Formula  Space group  Theory  Reflectance at 450 nm [%]  Reflectance at 550 nm [%]  Reflectance at 633 nm [%]  Reflectance at 650 nm [%]
Ba2RhPd3As4  P-4m2, #115  r²SCAN  27  42  50  52
Mg3Rh4Sn4  Immm, #71  r²SCAN  47  52  52  52
TiPd3In  C2/m, #12  r²SCAN  54  57  58  59
Al2C  P-3m1, #164  r²SCAN  43  41  40  40